Y3Cl7 (P3m1); r2SCAN+D4; calculated band gap 0.86 eV
Li2Si6O13 (C2); r2SCAN+rVV10; heat of formation -2.93 eV atom⁻¹
BeIrRhB2 (P4/nmm); r2SCAN; net magnetization 0.00 μB per atom
TiPN3 (C2/c); r2SCAN; average volume per atom 9.8 Å^3/atom
B2S3 (P1), gap: G0W0, wavelength: 589, thickness: 500; r2SCAN with independent particles and G0W0's gap, at long wavelengths; static refractive index in the independent-particle approximation 2.03; long-wavelength birefringence in the independent-particle approximation 0.531
AlGaO3 (Pnma); r2SCAN; net magnetization 0.00 μB per atom
CuMnSb (F-43m); r2SCAN; net magnetization 0.00 μB per atom
BiDyRa2O6 (Fm-3m); r2SCAN; heat of formation -2.63 eV atom⁻¹